DFT results

Formula  Symmetry  Case  Theory  Result
PtCu2Al3  P4/mmm  +3.38% shear strain between [001] and [100]  EAM (force field)  strain energy 2.261 meV/atom; shear stress τ 1.442 GPa
Nb3V3As2  R32  -0.8% uniaxial strain along [11-20]  SevenNet-l3i5 (machine-learned potential)  strain energy 0.644 meV/atom; uniaxial stress (tension positive) -1.633 GPa
CsCl-type RbI  Pm-3m  -2% biaxial strain in the (001) plane  r2SCAN  strain energy 4.286 meV/atom; average of the two in-plane principal stresses (tension taken as positive) -0.726 GPa
SnSiO₄  Pmn2₁, orthorhombic  ε_biax = +1.5% in the (100) plane, all other strains zero  rigid-ion Morse (force field)  strain energy 8.229 meV/atom; average of the two in-plane principal stresses (tension taken as positive) 8.347 GPa
trititanium aluminide  P6₃/mmc, hexagonal  ε_biax = -2.25% in the (0001) plane, all other strains zero  PBEsol  strain energy 16.71 meV/atom; average of the two in-plane principal stresses (tension taken as positive) -7.245 GPa
Nb₂Zr₂HfO₁₀  R3̄m, rhombohedral  +2% equibiaxial strain in (0001)  PBE  strain energy 5.881 meV/atom; average of the two in-plane principal stresses (tension taken as positive) 4.529 GPa
Li₆O₂ClBr  P4/mmm, tetragonal  -1% equibiaxial strain in (001)  PBEsol  strain energy 0.820 meV/atom; average of the two in-plane principal stresses (tension taken as positive) -1.126 GPa
YInN2  P4/nmm  +0.75% biaxial strain in the (001) plane  PBEsol  strain energy 1.186 meV/atom; average of the two in-plane principal stresses (tension taken as positive) 2.043 GPa